| Formula | Symmetry | System | Functional | Result |
|---|---|---|---|---|
| magnesium mercury selenide Mg3HgSe4 | P-43m, No. 215 | Sb_Se center, 1 in every 16 substituted | r2SCAN | unit-cell parameter a 6.038 Å; avg. dopant–NN distance (4 neighbors) 2.776 Å; relative change in volume per atom 1.782 % |
| Sn4SeS3C4N4F4 | Pm, No. 6 | - | r2SCAN+rVV10 | crystallographic density D_x 3.523 g/cm³; average nearest-neighbor distance 1.690 Å; unit-cell parameter a 7.640 Å; length of lattice vector b 4.293 Å; unit cell dimension c 11.93 Å; ∠(a, c) of the conventional cell 90.13 degrees |